First-principles data

[r²SCAN] Sn₄V₆Hf [#166]: net spin moment (with spin-orbit coupling) = 0.37 μB per formula unit
[r²SCAN] Zn₂AuBa₈ [#12]: net spin moment (with spin-orbit coupling) = 0.41 μB per formula unit
[r2SCAN+U] Mn₅WP₆O₂₄ [#1]: net spin moment (with spin-orbit coupling) = 3.00 μB per formula unit
[r²SCAN] Ag₂IrLa₆ [#14]: net spin moment (with spin-orbit coupling) = 1.08 μB per formula unit
[r²SCAN] CoIr [Cm]: net spin moment (with spin-orbit coupling) = 2.36 μB per formula unit
[r2SCAN+rVV10] Sn₃CoTe [#4]: net spin moment (with spin-orbit coupling) = 0.11 μB per formula unit
[r²SCAN] PtY₈ [#189]: net spin moment (with spin-orbit coupling) = 0.68 μB per formula unit
[r2SCAN+U] TiPaCr₂O₈ [#119]: net spin moment (with spin-orbit coupling) = 5.00 μB per formula unit